DFT results

Ag1 Co1 Ir1 Ni1 (No. 25) was studied in MS-B86bl, where its net magnetic moment μ equals 0.83 μB/atom.
Within PET-MAD-S 1.6+D3(BJ) (machine-learned potential), Ba2 Br2 F1 H1 (No. 115) is found to have an elastic stiffness coefficient c44 of 19.81 GPa, a VRH Poisson's ratio of 0.275, a v_L (polycrystal) of 3.569 km/s, a v_t (polycrystal) of 1.987 km/s and an elastic Debye temperature θ_D of 225.4 K.